Calculated properties

Crystal & Case & Functional & Minimum B-Ni internuclear distance [Å] & Minimum B-Si internuclear distance [Å] & Q$_{Bader}$ of solute B [e] & Dilation normal to the GB plane relative to the clean GB [Å] \\
\hline
substitutional B (Si site) at the (110) twin boundary of NiSi in the MnP structure & segregant areal density 1.47 nm^-2 & DFT-r2SCAN & 2.17 & 2.36 & -0.27 & -0.08 \\